Calculated properties

According to rev-vdW-DF2, the band of the Si-O stretch of OH bonded to Si (mixed with the bend of OH bonded to Si; motion of the slab's own bonds; the higher in wavenumber of 2 such; 2 modes per cell) at the reacting site before the step O-H* + Hf(MeCp)2Me(OMe) → O-Hf(MeCp)2Me* + MeOH on low-cristobalite SiO2(101) (single-silanol coverage: 4.9 nm⁻²) (cell area 1.6 nm²) has a mean length of the stretching bonds of 1.644 Å.